the aqueous cleavage of the Si-N bond of Si(NH2)2-NH in the ring Si(NH2)2NH(SiH2NH)2 (a cluster model of silicon nitride) by OH⁻, 3 further explicit waters, etchant at 1 mol/L, associative path | ωB97M-V/SMD//B3LYP-D4 (remark: this method missed its lab check) | electronic energy of the pre-reaction complex with respect to the separated reactants: -37.3 kJ/mol | ΔE_elec of TS1 (Si-O formation) vs. separated reactants: -12.8 kJ/mol | electronic energy of adduct IM1 with respect to the separated reactants: -50.8 kJ/mol | electronic energy ΔE of the second TS (transfer of H) measured from the separated reactants: -28.2 kJ/mol | relative electronic energy of the second intermediate (adduct, separated reactants set to zero): -60.3 kJ/mol | third-step (H transfer) transition-state electronic energy relative to the reactants at infinite separation: -10.2 kJ/mol
glassy InGaZnO₄, O atom (neighbours Zn at 1.94 Å (which has 4 O), In at 2.07 Å (6 O), In at 2.18 Å (6 O), In at 2.34 Å (6 O); 3.59 Å from the defect) at an O vacancy (charge +2; the missing O was bonded to 2 Ga and 1 Zn; nearest metals Zn at 1.9 Å, Ga at 2.1 Å, Ga at 2.7 Å, In at 3.6 Å and Ga at 3.8 Å) | r²SCAN with a full core hole (remark: such values missed their lab check; a learned potential made the glass; includes a lasting rearrangement of the glass) | O K-edge absorption onset shift relative to the same atom without the defect: -0.34 eV | shift in the center of gravity of the O K-edge absorption relative to the same atom without the defect: 0.53 eV
a-InGaZnO (In:Ga:Zn = 2:1:2), O atom (bonded to 2 In, 1 Ga and 1 Zn; 2.83 Å from the defect) at interstitial H (charge +1; as a hydroxyl; nearest metals In at 2.5 Å, Ga at 2.7 Å, In at 2.7 Å, In at 2.9 Å and Ga at 2.9 Å) | r²SCAN (remark: such values missed their lab check; a learned potential made the glass) | ¹⁷O QCC (C_Q): -2.41 MHz | asymmetry parameter of the nuclear quadrupole interaction: 0.48
CH₂CCHC(CH₂)OH on the silicon-terminated PtSi(011) surface, Miller index referred to axes b < a < c | rev-vdW-DF2 | ΔZPE_ads: 0.07 eV | Bader net charge Q_ads: -1.15 e | ΔΦ (after minus before adsorption) at one adsorbate per 1.58 nm²: -0.39 eV | highest adsorbate normal-mode frequency (harmonic approximation): 3589 cm⁻¹
Si(001) with an overlayer of Si₄O₅N₂, Si atom (bonded to 1 F at 1.58 Å, 1 O at 1.61 Å and 2 N at 1.72 to 1.76 Å; bonded to the added F; 1.8 Å into the amorphous Si4O5N2 from the interface) at a Si dangling bond (backed by two N and one O) with added F (charge 0; 2.4 Å into the amorphous Si4O5N2 from the interface) in a stack | r²SCAN ΔSCF on HSE06 geometries (remark: atoms' shifts narrowly missed their lab check; one small model of the interface; the frozen core made Si's shifts 12% too large in test molecules) | Si 2p core-level shift relative to the same atom in the defect-free structure: 0.87 eV
gallium nitride, Wᵢ, overall spin moment 1 μB when the defect charge is +3, 2 μB when it is +2, metastable arrangement when it is +3 | HISS + one-dimensional multiphonon theory with HSE06 coupling (remark: the carrier changes its orbital on the way; from an extrapolated curve; the repulsion is overstated; depends on where the coupling is taken; such values missed their lab check badly, and real capture can be far faster) | hole-capture cross section of the +2 charge state at 300 K, direct multiphonon process: 5.1e-23 cm²
diamond cubic Si (Fd-3m), interstitial Zn, neutral, 1e20 defects/cm³ | PBEsol (partly with r²SCAN force constants) + T-matrix and Boltzmann transport (remark: the same calculation in r2SCAN missed its lab check; from a small supercell, whose images affect the defect strongly) | average phonon-defect relaxation rate 1/τ at 1 THz, force-constant change only: 0.042 ns⁻¹ | average phonon-defect relaxation rate 1/τ at 1.5 THz, force-constant change only: 0.22 ns⁻¹ | average phonon-defect relaxation rate 1/τ at 2 THz, force-constant change only: 0.83 ns⁻¹ | average phonon-defect relaxation rate 1/τ at 3 THz, force-constant change only: 31 ns⁻¹ | average phonon-defect relaxation rate 1/τ at 4 THz, force-constant change only: 39 ns⁻¹ | average phonon-defect relaxation rate 1/τ at 6 THz, force-constant change only: 29 ns⁻¹
amorphous In-Zn oxide (In:Zn = 2:1), In atom (neighbours O at 2.07, 2.07, 2.20, 2.23, 2.35 and 2.38 Å; nearest metal Zn at 3.21 Å; 2.74 Å from the defect) at interstitial H (charge +1; as a hydroxyl; nearest metals In at 2.6 Å, Zn at 2.6 Å, In at 2.7 Å, In at 3.1 Å and In at 3.2 Å) | r²SCAN (remark: not checked against measurements; a learned potential made the glass; includes a lasting rearrangement of the glass; without the cell's charged background, about 0.2 eV higher per unit of positive charge; with the core hole its sign may differ) | initial-state In 1s core-level binding energy shift relative to the In average in the defect-free film: -0.01 eV | In 1s binding energy shift in the initial-state approximation, relative to the same atom without the defect: 0.30 eV
a 6-atom Al cluster on bare InP(110), lowest flat-lying form | r²SCAN+rVV10 (remark: may include a change of the surface itself; the flat form isn't level) | closest Al···Al contact within the cluster: 2.54 Å | d_min to surface P: 2.37 Å | net spin magnetization of the cluster by Hirshfeld partitioning: 0.0 Bohr magnetons | cluster adhesion energy referenced to the unrelaxed gas-phase cluster in its supported shape (positive means bound): 8.39 eV
CCH₂CH₂CCCH₂CHC* → CCH₂CH₂C* + CCH₂CHC* on Ir(211) precovered with 3.7 O atoms/nm², A = 1.09 nm² | harmonic transition-state theory on optB88-vdW//rev-vdW-DF2 (remark: the same calculation in rev-vdW-DF2 missed its lab check on clean surfaces' barriers) | log10(k_rev/s⁻¹) at 300 °C, per site at unit coverages: 1.3
atomic Zr adsorbed on the Al/Zr-terminated (111) facet of ZrAl (structure type CrB), ideal surface with the energetically preferred termination | GGA-PBEsol (remark: the same calculation in r2SCAN missed its lab check on pure metals' adatoms; uses lower magnetic states in which it wasn't relaxed) | Em∥, migration barrier in the [101̄] direction: 0.55 eV | activation energy for diffusion along [101̄] (formation + migration), stoichiometric crystal at 300 °C: 1.73 eV | diffusion barrier Em perpendicular to [101̄]: 1.35 eV | Q⊥ (E_f + Em) for diffusion perpendicular to [101̄], stoichiometric crystal at 300 °C: 2.53 eV
Ru(0001) slab with an ordered (2×2) overlayer of O adatoms in threefold hcp positions (¼ monolayer), O atom (bonded to Ru) of intact adsorbed RuO4, coverage 0.99 × 10¹⁴ cm⁻² | r²SCAN+rVV10 (remark: partly dissociated, with a bond stretched by over 18%; at best metastable, as a reacted form is lower) | r(O-Ru): 1.65 Å | height along the surface normal, measured from the adsorbate-free slab's topmost heavy atom: 3.1 Å
Mg substituting for one Si atom at a depth of 4.2 Å in Si-terminated RhSi(011) (MnP structure), c > a > b cell setting | r²SCAN+rVV10 on rescaled rev-vdW-DF2 geometries (remark: the same calculation in rev-vdW-DF2 missed its lab check on pure metals) | E_sub (Mg replacing Si, solid Mg and Si as references): 1.63 eV
short-circuited NbN(111)/wz-Al₀.₆₇Sc₀.₃₃N(0001)/NbN(111) heterostructure with each electrode terminated by its N plane, 8-cation-plane alloy slab with ordered zigzag chains of the minor cation, NbN in the NaCl structure epitaxially strained to the slab, atomically abrupt contacts, no domain walls | r²SCAN+rVV10 (remark: not checked against measurements) | avg. out-of-plane polar cation–anion offset (bulk): 0.50 Å
the gas-phase dissociative electron attachment e⁻ + B(CF3) → B + CF3⁻ | PBE0-D3(BJ)//ωB97X-D3(BJ) (remark: not checked against measurements) | thermochemical reaction threshold ΔE(0 K): 1.69 eV
amorphous Ga-Zn-O with Ga:Zn = 1:1, Zn atom (neighbours O at 1.93, 2.00 and 2.01 Å; H at 1.69 and 2.09 Å; nearest metal Ga at 3.11 Å; 1.69 Å from the defect) at an O vacancy holding two H (charge 0; as two H on metals; the missing O was bonded to 2 Ga and 1 Zn; nearest metals Ga at 1.8 Å, Zn at 1.9 Å, Ga at 2.2 Å, Zn at 3.2 Å and Ga at 3.2 Å) | LAK on r²SCAN geometries (remark: such values missed their lab check; a learned potential made the glass) | C_Q (e²qQ/h) of ⁶⁷Zn: -11.3 MHz | asymmetry parameter of the nuclear quadrupole interaction: 0.21
perovskite polymorph of BaTiO₃, (001)-oriented film under -2% biaxial strain, space group P4mm, pseudocubic setting with a ≤ b | GGA-PBEsol (remark: the same calculation in r2SCAN+rVV10 missed its lab check; the cell is polar, so this may be a frozen ferroelectric's response; r2SCAN+rVV10 missed a lab check of how strain shifts anatase's soft mode) | frequency of the a-polarised soft phonon: 102 cm⁻¹ | ω_soft (E ∥ b): 102 cm⁻¹ | soft-mode frequency along the c axis: 165 cm⁻¹ | fraction of the a-axis ionic permittivity due to the soft mode: 0.99 | b-axis soft-mode contribution normalized to the b-axis ionic dielectric constant: 0.99 | fractional soft-mode contribution to ε_ion along c: 0.43
the reaction 4 CuAl2(s) + AlH3(N(CH3)3)(g) → Al4C3(s) + 4 CuAl(s) + AlN(s) + 6 H2(g) | r²SCAN+rVV10//rev-vdW-DF2 (remark: this method missed its lab check, putting depositions too far uphill) | reaction energy without zero-point or thermal corrections: -3.40 eV | ΔG_rxn (200 °C, each gas at 1 bar): -6.79 eV | ΔG_rxn (300 °C, each gas at 1 bar): -7.28 eV | ΔG_rxn (400 °C, each gas at 1 bar): -7.78 eV
4H-silicon carbide, nearest-neighbor Hᵢ–N_C pair, 4H polytype, charge +1, spin 1/2, on the quasi-cubic site of C, about Cs symmetry, nucleus: Si with 4 C at 1.88 to 1.89 Å, 3.99 Å from the atom with the most spin | PBEsol on HSE06 geometries (remark: this charge is never the stable one; the isotropic part lacks core polarization) | ²⁹Si Fermi contact term: -24.8 MHz | silicon-29 dipolar hyperfine coupling constant (A∥ − A_iso)/2: -2.53 MHz
gaseous SiCl2(PH3), name: dichloro(phosphine)silicon | binary-encounter-Bethe (BEB) theory on Hartree-Fock orbitals with an ωB97M-V threshold (remark: not checked against measurements) | total ionization cross section at an incident electron energy of 10 eV: 0.381 Å² | total ionization cross section at an incident electron energy of 12 eV: 0.990 Å² | total ionization cross section at an incident electron energy of 15 eV: 2.83 Å² | total ionization cross section at an incident electron energy of 20 eV: 6.34 Å² | total ionization cross section at an incident electron energy of 30 eV: 10.9 Å² | total ionization cross section at an incident electron energy of 50 eV: 14.1 Å²
pristine monoclinic HfO₂(1̄11) slab after swapping 6.9 O atoms per nm² for 2 Br atoms each, reaction O(surface) + 2 HBr(g) → 2 Br(surface) + H2O(g), cell area 1.31 nm² | HSE06//r²SCAN+rVV10 (remark: not checked against measurements; a rebuilt layer, which a real surface needn't reach) | integral reaction energy at this coverage, averaged from zero coverage: -0.39 eV | ΔEr averaged over the coverage interval starting at 5.3 nm⁻² and ending at this coverage: 0.57 eV
Al substituting for one Pd atom at a depth of 2.3 Å in Pd(111) | RPBE on rescaled rev-vdW-DF2 geometries (remark: the same calculation in rev-vdW-DF2 missed its lab check on pure metals) | E_sub (Al replacing Pd, solid Al and Pd as references): -2.91 eV | segregation energy relative to the equivalent site 4.5 Å below the surface (negative if this site is favored): -0.14 eV
unsupported (111) nanosheet comprising 5 cationic layers of orthorhombic Pca21-ZrO₂, polarization along c, NH₃ adsorbed on both sides, 1 per side per 46 Å² surface cell | r²SCAN+rVV10 (remark: not checked against measurements; sensitive to the arrangement of H; the k-mesh can miss a band edge) | bulk-based EA of the positively polarized surface: 0.95 eV | electron affinity from the bulk CBM at the negative polar surface: 2.37 eV
rs-AlN with 41.7 cation% Lu, no applied stress, one SQS realization with cell contents Al₂₈Lu₂₀N₄₈ | LDA (remark: not checked against measurements) | a: 4.355 Å